Simulation summary

| compound | system | functional | remark | result |
|---|---|---|---|---|
| the reaction ZnI* + H* → Zn* + HI* on Cu(111) | - | harmonic transition-state theory on RPBE//rev-vdW-DF2 | only an estimate, as no saddle converged | log₁₀(k_−1/s⁻¹), reverse step, per site with θ = 1 for each reacting adsorbate, T = 300 °C 12.5 |
| (2×1)-reconstructed Si(100) surface with each dimer atom capped by a single Cl | etch step (*Si)2(*SiCl)SiCl + HCl(g) → (*Si)2SiCl2 + *SiHCl (HCl breaking the Si-Si dimer bond; doped with P; P in place of a subsurface Si, two bonds from the site), computational cell spanning 1.18 nm² in the surface plane | HSE06-D3(BJ)//r2SCAN+rVV10 | not checked against measurements; a state is metallic, and so sensitive to the k-mesh; its electronic state is in doubt | energy of adsorption before reaction (negative = favourable) -0.16 eV |
| the aqueous oxidation of the Si-Si bond of SiH2-SiH2 in the ring SiH2(SiH2)3 (a cluster model of amorphous silicon) by HO2⁻ | 3 further explicit waters, etchant at 1 mol/L, multistep oxidation | LC-ωPBE-D3(BJ)/SMD//B3LYP-D4 | this method missed its lab check | Δ‡G at 25 °C (greatest increase from the reactants or any preceding local minimum, counting those off the path) 57.0 kJ mol⁻¹; log10 of the Eyring rate constant per bond (s⁻¹) at 25 °C and 1 M etchant 2.8 |
| the reaction Si(CH3)2* → SiCH3* + CH3* on Ir(111) | - | rev-vdW-DF2 | this method missed its lab check | intrinsic activation energy of the surface step, from the adsorbed reactant 0.21 eV |